Computed values

3C-SiC (F-43m), B on Si's site next to interstitial H, in its lowest form at each charge by DD-r²SCAN (remark: not checked against measurements) → lowest principal value of the force dipole tensor at defect charge q = 0 (positive when it dilates the crystal) -8.2 eV, middle principal value of the elastic dipole tensor Pij at q = 0 (positive = expands the crystal) -8.2 eV, maximum eigenvalue of the elastic dipole tensor Pij for q = 0 (positive = expansive) 10.7 eV
bixbyite In2O3 (Ia-3), Fe on In's site, in its lowest form at each charge by DD-r²SCAN (remark: the supercell may bias an open shell's anisotropy; not checked against measurements) → lowest principal value of the elastic dipole tensor for q = +1, EF = E_VBM (positive = expansive) -12.5 eV, elastic dipole tensor, middle principal component, q = +1, EF at VBM, positive if the defect expands the lattice -8.9 eV, P_max(q = +1, EF = E_VBM), largest eigenvalue of the elastic dipole tensor (positive = expansion) -4.8 eV
InGaZnO4 (IGZO) (#10), sulfur dopant on an oxygen site, ordered-cation model, ground-state structure for each q by DFT-r2SCAN (remark: not checked against measurements) → lowest principal value of the force dipole tensor at defect charge q = 0 (positive when it dilates the crystal) 12.0 eV, middle principal value of the elastic dipole tensor Pij at q = 0 (positive = expands the crystal) 12.5 eV, maximum eigenvalue of the elastic dipole tensor Pij for q = 0 (positive = expansive) 18.7 eV
zinc-blende AlAs (F-43m), interstitial H, in its lowest form at each charge by DFT-HSE06 (remark: not checked against measurements) → lowest principal value of the elastic dipole tensor for q = +1, EF = E_VBM (positive = expansive) 3.9 eV, elastic dipole tensor, middle principal component, q = +1, EF at VBM, positive if the defect expands the lattice 3.9 eV, P_max(q = +1, EF = E_VBM), largest eigenvalue of the elastic dipole tensor (positive = expansion) 7.2 eV
sapphire (aluminum oxide), vacancy-chlorine pair (Va_O–Cl_O), in the most stable geometry along its diffusion pathway by DFT-r2SCAN (remark: a rival form or path lies close; the pair may not be bound; not checked against measurements) → lowest principal value of the elastic dipole tensor for q = +3, EF = E_VBM (positive = expansive) 12.3 eV, elastic dipole tensor, middle principal component, q = +3, EF at VBM, positive if the defect expands the lattice 18.8 eV, P_max(q = +3, EF = E_VBM), largest eigenvalue of the elastic dipole tensor (positive = expansion) 52.6 eV
β-Si3N4 (P63/m), interstitial Hf, in the lowest form on its migration path by DFT-HSE06 (remark: the supercell may bias an open shell's anisotropy; not checked against measurements) → lowest principal value of the elastic dipole tensor for q = +2, EF = E_VBM (positive = expansive) 5.7 eV, elastic dipole tensor, middle principal component, q = +2, EF at VBM, positive if the defect expands the lattice 8.7 eV, P_max(q = +2, EF = E_VBM), largest eigenvalue of the elastic dipole tensor (positive = expansion) 8.7 eV
theta-TaN (P-6m2), Hf on Ta's site by DFT-r2SCAN (remark: a doubtful electronic state; not checked against measurements) → lowest principal elastic dipole moment (positive sign: defect expands the lattice) 4.6 eV, median of the three elastic dipole tensor eigenvalues (positive when the crystal tends to expand) 5.6 eV, highest principal component of the elastic dipole tensor, P_max (positive for expansion of the host) 5.6 eV
sinoite (disilicon dinitride oxide), zinc dopant on a silicon site, ground-state structure at each charge state q by HSEsol (remark: not checked against measurements) → lowest principal value of the elastic dipole tensor for q = -2, EF = E_VBM (positive = expansive) 8.9 eV, elastic dipole tensor, middle principal component, q = -2, EF at VBM, positive if the defect expands the lattice 13.3 eV, P_max(q = -2, EF = E_VBM), largest eigenvalue of the elastic dipole tensor (positive = expansion) 17.3 eV
baddeleyite-type hafnia, tin dopant on a hafnium site, ground-state structure at each charge state q by DFT-HSE06 (remark: not checked against measurements) → lowest principal value of the elastic dipole tensor for q = -2, EF = E_VBM (positive = expansive) 15.2 eV, elastic dipole tensor, middle principal component, q = -2, EF at VBM, positive if the defect expands the lattice 17.4 eV, P_max(q = -2, EF = E_VBM), largest eigenvalue of the elastic dipole tensor (positive = expansion) 26.0 eV
wurtzite beryllium oxide (#186), lithium dopant on a beryllium site, ground-state structure at each charge state q by HSEsol (remark: not checked against measurements) → lowest principal value of the elastic dipole tensor for q = -1, EF = E_VBM (positive = expansive) 2.0 eV, elastic dipole tensor, middle principal component, q = -1, EF at VBM, positive if the defect expands the lattice 9.8 eV, P_max(q = -1, EF = E_VBM), largest eigenvalue of the elastic dipole tensor (positive = expansion) 9.8 eV
HfZrO4 (Pc), interstitial Fe, an ordered alloy, in the lowest form on its migration path by DFT-PBEsol (remark: a rival form or path lies close; the supercell may bias an open shell's anisotropy; not checked against measurements) → lowest principal value of the elastic dipole tensor for q = +3, EF = E_VBM (positive = expansive) 11.3 eV, elastic dipole tensor, middle principal component, q = +3, EF at VBM, positive if the defect expands the lattice 13.5 eV, P_max(q = +3, EF = E_VBM), largest eigenvalue of the elastic dipole tensor (positive = expansion) 31.0 eV
hexagonal La2O3 (P-3m1), Mg on La's site next to a vacancy of La, in the lowest form on its migration path by DD-r²SCAN (remark: the pair may not be bound; a rival form or path lies close; not checked against measurements) → lowest principal value of the elastic dipole tensor for q = -4, EF = E_VBM (positive = expansive) -0.3 eV, elastic dipole tensor, middle principal component, q = -4, EF at VBM, positive if the defect expands the lattice 3.8 eV, P_max(q = -4, EF = E_VBM), largest eigenvalue of the elastic dipole tensor (positive = expansion) 4.4 eV